Within ωB97X-D3(BJ), gaseous TiCl4(py)⁺ (doublet, cation of: tetrachloro(pyridine)titanium) is found to have a maximum Hirshfeld atomic spin population for Cl of 0.51 and a Hirshfeld spin population of the py ligand of 0.01.